Computed values

r2SCAN run on amorphous InGaZnO_x (In/Ga/Zn molar ratio 2/3/1), In atom (bonded to 6 O; 3.59 Å from the defect) at an O vacancy (charge +2; the missing O was bonded to 2 In and 2 Ga; nearest metals Ga at 2.4 Å, In at 2.5 Å, Ga at 2.6 Å, In at 2.9 Å and In at 3.6 Å) (remark: such values missed their lab check, which had only other elements; a learned potential made the glass; the sign means little, as η is near 1) finished: QCC C_Q for In-115 = -195 MHz, electric field gradient asymmetry parameter = 0.92
r2SCAN with semicore states run on amorphous In-Ga oxide (In:Ga = 2:1), In atom (bonded to 6 O at 2.04 to 2.53 Å), defect-free, quenched sample 6 (remark: such values missed their lab check, which had only other elements; a learned potential made the glass) finished: QCC C_Q for In-115 = 480 MHz
LAK on r2SCAN geometries run on In-Zn-O in the amorphous phase (In:Zn at. ratio 1:1), In atom (bonded to 6 O; 2.72 Å from the defect) at an O vacancy holding two H (charge +2; as one H on metal and a hydroxyl; the missing O was bonded to 3 In and 1 Zn; nearest metals Zn at 1.8 Å, In at 2.2 Å, In at 2.3 Å, In at 2.8 Å and In at 3.0 Å) (remark: such values missed their lab check, which had only other elements; a learned potential made the glass) finished: QCC C_Q for In-115 = -170 MHz
LAK on r2SCAN geometries run on low-density a-InGaZnO₄ (ρ = 4.75 g/cm³), In atom (with a share of the trapped electrons; neighbours O at 2.11, 2.15, 2.15 and 2.17 Å; nearest metal Ga at 3.03 Å; 2.01 Å from the defect) at an O vacancy (charge 0; the missing O was bonded to 2 In and 1 Ga; nearest metals Ga at 1.4 Å, In at 2.0 Å, In at 2.0 Å, Ga at 3.1 Å and Zn at 3.1 Å) (remark: such values missed their lab check, which had only other elements; a learned potential made the glass) finished: QCC C_Q for In-115 = 255 MHz, electric field gradient asymmetry parameter = 0.29
r2SCAN run on amorphous InGaZnO_x (In/Ga/Zn molar ratio 3/2/1), In atom (bonded to 5 O; 3.96 Å from the defect) at an O vacancy holding one H (charge -1; as H on metal; the missing O was bonded to 1 In, 1 Ga and 1 Zn; nearest metals Zn at 1.9 Å, Ga at 1.9 Å, In at 2.2 Å, Ga at 3.2 Å and In at 3.7 Å) (remark: such values missed their lab check, which had only other elements; a learned potential made the glass; metals trap two of the electrons, and in HSE06 such forms are almost never as stable as charge +1) finished: QCC C_Q for In-115 = -288 MHz, electric field gradient asymmetry parameter = 0.39
LAK on r2SCAN geometries run on In-Ga-O in the amorphous phase (In:Ga at. ratio 1:1), In atom (bonded to 5 O; to 6 O without the defect; 2.45 Å from the defect) at an O vacancy (charge +2; the missing O was bonded to 2 In and 2 Ga; nearest metals Ga at 2.0 Å, Ga at 2.1 Å, In at 2.4 Å, In at 2.5 Å and Ga at 3.2 Å) (remark: such values missed their lab check, which had only other elements; a learned potential made the glass) finished: QCC C_Q for In-115 = -252 MHz
r2SCAN run on amorphous In-Zn oxide (In:Zn = 2:1), In atom (bonded to 6 O; 2.56 Å from the defect) at interstitial H (charge +1; as a hydroxyl; nearest metals Zn at 2.3 Å, In at 2.6 Å, In at 2.7 Å, In at 2.8 Å and In at 3.0 Å) (remark: such values missed their lab check, which had only other elements; a learned potential made the glass; the sign means little, as η is near 1) finished: QCC C_Q for In-115 = -214 MHz, electric field gradient asymmetry parameter = 0.90
r2SCAN run on In₂O₃ in the amorphous state, In atom (bonded to 5 O; to 6 O without the defect; 3.75 Å from the defect) at an O vacancy (charge +2; the missing O was bonded to 3 In; nearest metals In at 2.3 Å, In at 2.3 Å, In at 2.6 Å, In at 3.0 Å and In at 3.5 Å) (remark: such values missed their lab check, which had only other elements; a learned potential made the glass; includes a lasting rearrangement of the glass) finished: QCC C_Q for In-115 = 289 MHz, electric field gradient asymmetry parameter = 0.49
r2SCAN run on amorphous In-Zn oxide (In:Zn = 1:2), In atom (bonded to 6 O; 3.70 Å from the defect) at interstitial H (charge +1; as a hydroxyl; nearest metals In at 2.5 Å, In at 2.5 Å, In at 2.6 Å, In at 2.7 Å and In at 3.5 Å) (remark: such values missed their lab check, which had only other elements; a learned potential made the glass; includes a lasting rearrangement of the glass) finished: QCC C_Q for In-115 = 176 MHz, electric field gradient asymmetry parameter = 0.69
LAK on r2SCAN geometries run on In-Zn-O in the amorphous phase (In:Zn at. ratio 5:1), In atom (bonded to 6 O; to 5 O without the defect; 2.86 Å from the defect) at interstitial H (charge -1; as a hydroxyl; nearest metals In at 2.5 Å, In at 2.5 Å, In at 2.6 Å, In at 2.9 Å and In at 2.9 Å) (remark: such values missed their lab check, which had only other elements; a learned potential made the glass; the structure isn't a minimum in HSE06; it may ionize in a larger cell; metals trap two of the electrons, and in HSE06 such forms are almost never as stable as charge +1; includes a lasting rearrangement of the glass) finished: QCC C_Q for In-115 = -169 MHz
HSE06 on r2SCAN geometries run on amorphous In-Ga-Zn oxide (In:Ga:Zn = 3:1:1), In atom (with a share of the trapped electrons; neighbours O at 2.16, 2.17, 2.28 and 2.33 Å; nearest metal In at 2.86 Å; 1.6 Å from the defect) at an O vacancy with one H 2.8 Å away (charge -1; as H on metal; the missing O was bonded to 3 In; the metals nearest to the vacant site are In at 1.6 Å, In at 1.8 Å, In at 2.3 Å, In at 3.2 Å and Ga at 3.6 Å) (remark: such values missed their lab check, which had only other elements; a learned potential made the glass; it may ionize in a larger cell; metals trap two of the electrons, and in HSE06 such forms are almost never as stable as charge +1; the sign means little, as η is near 1) finished: QCC C_Q for In-115 = 169 MHz, electric field gradient asymmetry parameter = 0.90
HSE06 on r2SCAN geometries run on In-Ga-O in the amorphous phase (In:Ga at. ratio 3:1), In atom (bonded to 6 O; to 5 O without the defect; 2.76 Å from the defect) at interstitial H (charge -1; as a hydroxyl; nearest metals In at 2.5 Å, In at 2.5 Å, In at 2.8 Å, In at 3.0 Å and In at 3.3 Å) (remark: such values missed their lab check, which had only other elements; a learned potential made the glass; it may ionize in a larger cell; metals trap two of the electrons, and in HSE06 such forms are almost never as stable as charge +1; includes a lasting rearrangement of the glass) finished: QCC C_Q for In-115 = -125 MHz
HSE06 on r2SCAN geometries run on amorphous InGaZnO_x (In/Ga/Zn molar ratio 4/1/1), In atom (bonded to 5 O; 3.72 Å from the defect) at an O vacancy holding one H (charge +1; as H on metal; the missing O was bonded to 3 In; nearest metals In at 2.1 Å, In at 2.2 Å, In at 2.2 Å, In at 3.0 Å and In at 3.5 Å) (remark: such values missed their lab check, which had only other elements; a learned potential made the glass) finished: QCC C_Q for In-115 = 305 MHz
LAK on r2SCAN geometries run on amorphous InGaZnO_x (In/Ga/Zn molar ratio 1/4/1), In atom (bonded to 5 O; to 4 O without the defect; 3.85 Å from the defect) at interstitial H (charge -1; as a hydroxyl; nearest metals Ga at 2.4 Å, Ga at 2.5 Å, In at 2.5 Å, Ga at 3.3 Å and Ga at 3.5 Å) (remark: such values missed their lab check, which had only other elements; a learned potential made the glass; the structure isn't a minimum in HSE06; metals trap two of the electrons, and in HSE06 such forms are almost never as stable as charge +1; includes a lasting rearrangement of the glass) finished: QCC C_Q for In-115 = -252 MHz
HSE06 on r2SCAN geometries run on amorphous InGaZnO_x (In/Ga/Zn molar ratio 5/1/6), In atom (bonded to 5 O; 3.03 Å from the defect) at interstitial H (charge +1; as a hydroxyl; nearest metals In at 2.6 Å, In at 2.6 Å, Zn at 2.7 Å, Zn at 2.7 Å and In at 3.0 Å) (remark: such values missed their lab check, which had only other elements; a learned potential made the glass) finished: QCC C_Q for In-115 = 332 MHz
r2SCAN run on In-Ga-O in the amorphous phase (In:Ga at. ratio 1:2), In atom (bonded to 6 O; to 5 O without the defect; 3.44 Å from the defect) at an O vacancy holding one H (charge +1; as H on metal; the missing O was bonded to 3 Ga; nearest metals Ga at 1.9 Å, Ga at 1.9 Å, Ga at 2.6 Å, In at 3.2 Å and Ga at 3.3 Å) (remark: such values missed their lab check, which had only other elements; a learned potential made the glass) finished: QCC C_Q for In-115 = -148 MHz, electric field gradient asymmetry parameter = 0.65
r2SCAN run on amorphous InGaZnO_x (In/Ga/Zn molar ratio 4/2/3), In atom (bonded to 5 O; to 6 O without the defect; 2.13 Å from the defect) at an O vacancy with one H 3.4 Å away (charge -1; as H on metal; the missing O was bonded to 1 In, 1 Ga and 2 Zn; the metals nearest to the vacant site are In at 1.4 Å, In at 2.1 Å, In at 2.1 Å, Zn at 3.0 Å and Ga at 3.4 Å) (remark: such values missed their lab check, which had only other elements; a learned potential made the glass; metals trap two of the electrons, and in HSE06 such forms are almost never as stable as charge +1; the sign means little, as η is near 1) finished: QCC C_Q for In-115 = 255 MHz, electric field gradient asymmetry parameter = 0.94
r2SCAN run on amorphous InGaZnO_x (In/Ga/Zn molar ratio 2/1/1), In atom (bonded to 5 O; 3.45 Å from the defect) at an O vacancy holding two H (charge 0; as two H on metals; the missing O was bonded to 3 In; nearest metals In at 1.9 Å, In at 2.1 Å, In at 2.3 Å, In at 3.1 Å and Ga at 3.4 Å) (remark: such values missed their lab check, which had only other elements; a learned potential made the glass) finished: QCC C_Q for In-115 = -204 MHz, electric field gradient asymmetry parameter = 0.76